{"compound": "Al1 N1", "system": "Mg–Ca complex (Mg_Al–Ca_Al), charge 0, spin 1, about Cs symmetry, nucleus: Al with 4 N at 1.86 to 1.94 Å, 1.94 Å from the atom with the most spin", "method": "r2SCAN on HSE06 geometries", "remark": "the ground state is unsure", "quadrupole coupling constant C_Q(²⁷Al) [MHz]": 8.22, "site spin magnetisation (Voronoi-cell integration) [electrons]": -0.002}
{"compound": "beta-Si₃N₄", "system": "Si–Al complex (Si_N–Al_Si), charge +1, spin 1/2, on the N site with 3 Si at a mean 1.73 Å, about C1 symmetry, nucleus: Al with 3 N at 1.77 to 1.79 Å and 1 Si at 2.49 Å, part of the defect, 2.49 Å from the atom with the most spin", "method": "hybrid DFT (HSE06)", "remark": "this charge is never the stable one", "quadrupole coupling constant C_Q(²⁷Al) [MHz]": 24.7, "electric field gradient asymmetry parameter": 0.24, "site spin magnetisation (Voronoi-cell integration) [electrons]": 0.096, "p contribution to the site's PAW-sphere spin magnetisation [electrons]": 0.016, "d-projected spin magnetization within the atom's PAW sphere [electrons]": 0.020}